{"formula": "AgCuBrI", "sg": "P3m1", "xc": "WC", "remark": "without LO-TO splitting", "top zone-centre optical mode [cm-1]": 168}
{"formula": "tetragonal Rb2BaIrO4", "sg": "I-4m2, no. 119", "case": "lattice fixed to that of K2BaIrO4", "xc": "DFT-HSE06", "⟨d_NN⟩ [angstrom]": 2.224, "mean radius of the first coordination shell around the rubidium site [angstrom]": 2.779}
{"formula": "trigonal SiSe2", "sg": "P-3m1, no. 164", "xc": "rVV10", "modulus of rigidity (Hill average) [GPa]": 24.12, "Young's modulus E in the Hill approximation [GPa]": 60.16, "elastic stiffness constant C11 [GPa]": 141.9, "elastic stiffness constant C12 [GPa]": 35.87, "elastic stiffness constant C13 [GPa]": 12.20}
{"formula": "MoSn2O6", "sg": "P42/mnm", "xc": "DFT-r2SCAN", "volume per atom [Å3/atom]": 12.0}